Within DFT (r2SCAN), triclinic PbBi6O4(PO4)4 [P-1] is found to have a C24 of -2.9 GPa, a C25 of 4.5 GPa, a C26 of -4.8 GPa, a C34 of -2.0 GPa, a C35 of -2.6 GPa and a C36 of 7.0 GPa. Within r2SCAN+rVV10, triclinic C6H12CaO12S2 [P-1] is found to have a C44 of 4.5 GPa, a C55 of 4.9 GPa, a C66 of 9.8 GPa, a C14 of -2.0 GPa, a C15 of -1.0 GPa and a C16 of -1.2 GPa.